Calculated properties

| Compound | Space group | System | Functional | Remark | Result |
|---|---|---|---|---|---|
| alpha-aluminum(III) oxide | - | complex formed by oxygen-site fluorine and a vacant aluminum site, charge -1, spin 1/2, about C1 symmetry, nucleus: Al with 6 O at 1.83 to 1.99 Å, 1.93 Å from the atom with the most spin | DD-PBE0 on HSE06 geometries | the isotropic part lacks core polarization | isotropic hyperfine parameter a for ²⁷Al -24.1 MHz; b(²⁷Al) = (A∥ − A_iso)/2 1.32 MHz |
| atomic oxygen on the (111) surface of iridium precovered with 1.9 ethylcyclopentadienyl groups per square nanometer | - | slab area 1.61 × 10⁻¹⁴ cm² per cell | rev-vdW-DF2 | - | minimum adsorbate–surface O–Ir distance 2.07 Å |
| 4H-SiC | P63mc | interstitial Sb, in the lowest form on its migration path | HSE06 | a rival form or path lies close; not checked against measurements | minimum eigenvalue of the elastic dipole tensor P(q = +3), electron chemical potential at the VBM (positive for a defect that expands the host) 27.6 eV; elastic dipole tensor, middle principal component, q = +3, EF at VBM, positive if the defect expands the lattice 30.6 eV; P_max(q = +3, EF = E_VBM), largest eigenvalue of the elastic dipole tensor (positive = expansion) 30.9 eV |
| amorphous In-Ga-Zn oxide (In:Ga:Zn = 2:1:1) | - | Ga atom (neighbours O at 1.82, 1.88 and 1.88 Å; H at 1.63 Å; nearest metal Zn at 3.15 Å; 1.63 Å from the defect) at an O vacancy holding one H (charge -1; as H on metal; the missing O was bonded to 2 Ga and 1 Zn; nearest metals Ga at 1.7 Å, Ga at 1.9 Å, Zn at 2.4 Å, Ga at 2.6 Å and Ga at 3.7 Å) | LAK on r2SCAN geometries | such values missed their lab check; a learned potential made the glass; the structure isn't a minimum in HSE06; metals trap two of the electrons, and in HSE06 such forms are almost never as stable as charge +1 | NQCC C_Q for Ga-71 -13.5 MHz; asymmetry parameter η of the electric field gradient tensor 0.82 |
| a-In-Zn-O (cation ratio In:Zn = 1:1) | - | O atom (bonded to 2 In and 2 Zn; 3.61 Å from the defect) at interstitial H (charge +1; as a hydroxyl; nearest metals Zn at 2.2 Å, Zn at 2.3 Å, In at 2.4 Å, Zn at 2.8 Å and In at 2.9 Å) | HSE06 on r2SCAN geometries | such values missed their lab check; a learned potential made the glass; the sign means little, as η is near 1 | nuclear quadrupole coupling constant C_Q of ¹⁷O 1.59 MHz |
| one Al atom on free-standing monolayer h-BN with a six-atom hole (one ring) | - | where it lands | r2SCAN+rVV10 | this method missed its lab check | magnitude of z relative to the sheet midplane 0.01 Å |
| Mn–Pd pair (neutral atoms, isolated) | - | lowest electronic state found, relative to the separated-atom limit | scalar-relativistic ωB97M-V | not checked against measurements | interaction energy at a separation of 0.6 Å 1011.6 eV; interaction energy at a separation of 0.7 Å 553.0 eV; interaction energy at a separation of 0.8 Å 317.5 eV; interaction energy at a separation of 0.9 Å 190.3 eV; interaction energy at a separation of 1 Å 117.2 eV; interaction energy at a separation of 1.1 Å 72.88 eV |
| reaction cyclo[CH(SiH2)CHCHCHCH]* → cyclo[CH(SiH)CHCHCHCH]* + H* on Si-terminated TiSi(210) (axes b < c < a) | - | - | harmonic transition-state theory on RPBE//rev-vdW-DF2 | - | log10(kf/s⁻¹) at 200 °C 10.9; log10(kf/s⁻¹) at 300 °C 11.3; log10(kf/s⁻¹) at 400 °C 11.7; log10 of the reverse reaction rate per site in s⁻¹ at unit coverages and 300 °C 12.0 |